Relaxed structures from a DFT study of the etch step (*Si)SiHF2 → *SiF + SiHF(g) (SiHF leaving) on Si(111), with one H on each top Si atom

They can include metastable forms and reference structures, such as a clean host or a free molecule. Learned potentials proposed many of the starting structures, and made any amorphous part.

A molecule (1 F, 1 H and 1 Si atoms), relaxed in r2SCAN+rVV10:
3
pbc="F F F"
Si -0.172 -0.257 -0.628
H 0.626 -0.891 0.526
F -0.453 1.149 0.102
